compound; space group; system; theory; remark; result
Ta2Y2PbO9; I4/mmm; under 4 GPa pressure; r²SCAN; -; hole mass (harmonic mean over directions) 0.851 m_e
TlSbO3; R-3; on the lattice of KSbO3; r²SCAN; doubtful; hole mass (harmonic mean over directions) 2.270 m_e
aluminum orthotantalate; Cmc2_1; -1.5% [001] uniaxial strain; PBE; doubtful; hole mass (harmonic mean over directions) 1.294 m_e
Ta2LiAgO6; Cmmm; under 4 GPa pressure; vdW-DF; -; hole mass (harmonic mean over directions) 0.881 m_e
Mo2Se3Te; P3m1; +0.5% biaxial strain in the (0001) plane; PBE+D3(BJ); -; "hole mass (harmonic mean over directions) 1.090 m_e; energy relative to the unstrained cell 0.589 meV/atom; mean in-plane stress, positive in tension 1.013 GPa"
ZrSc2PbO6; R32; -; PBE; -; hole mass (harmonic mean over directions) 3.409 m_e
TiZrPbCaO6; Pm; ε_biax = +1% in the (010) plane; PBE; doubtful; hole mass (harmonic mean over directions) 2.027 m_e
GaCuAsBr; I2_12_12_1; -; rSCAN; -; hole mass (harmonic mean over directions) 0.558 m_e
MgPbZn3S5; R3m; on the lattice of MgCdZn3S5; rSCAN; -; hole mass (harmonic mean over directions) 1.125 m_e
Mg2GeSiN4; Pc; -0.8% uniaxial strain along [100]; PBEsol; -; "hole mass (harmonic mean over directions) 1.496 m_e; energy relative to the unstrained cell 0.590 meV/atom; uniaxial stress, positive in tension -1.986 GPa"
titanium orthosilicate; Imm2; -; r²SCAN; doubtful; hole mass (harmonic mean over directions) 1.752 m_e
barium iron tantalate; Fm-3m; -; PBEsol; doubtful: the gap is so narrow that the bands may be inverted; hole mass (harmonic mean over directions) 0.693 m_e
h-boron nitride; P6_3/mmc; +1.5% [1-100] uniaxial strain; rVV10; doubtful; hole mass (harmonic mean over directions) 1.062 m_e
NbTa3O10; Amm2; ε_biax = -2.4% in the (001) plane; PBE; doubtful; hole mass (harmonic mean over directions) 2.638 m_e
ZrO2; Pca21; +1% biaxial strain in the (100) plane; LDA; -; hole mass (harmonic mean over directions) 1.741 m_e
SnGeSi2O8; Immm; -; r²SCAN; -; hole mass (harmonic mean over directions) 1.336 m_e
disodium sulfate-III; -; -; r²SCAN; -; hole mass (harmonic mean over directions) 3.345 m_e
Ti3HfO8; Cm; -; GFN1-xTB (tight binding); doubtful; hole mass (harmonic mean over directions) 3.280 m_e
Y3In5N8; Cmm2; -; LDA; doubtful; hole mass (harmonic mean over directions) 0.519 m_e
zinc tin trioxide; R32; under 5 GPa pressure; r²SCAN; -; hole mass (harmonic mean over directions) 1.662 m_e
In2GaAlAs2P2; Pmm2; -; LDA; -; hole mass (harmonic mean over directions) 0.136 m_e
AlGaYN3; Cm; -; PBE; -; hole mass (harmonic mean over directions) 1.247 m_e
Ga4TeSe3; P3m1; +0.75% [1-100]/[0001] shear strain; LDA; doubtful: the gap is so narrow that the bands may be inverted; hole mass (harmonic mean over directions) 0.101 m_e
ZnMgCl4; P2/m; -; PBE+D3(BJ); -; "hole mass (harmonic mean over directions) 1.394 m_e; shear modulus (Hill average) 12.39 GPa; Young's modulus (Hill average) 31.64 GPa; Poisson's ratio (Hill average) 0.277"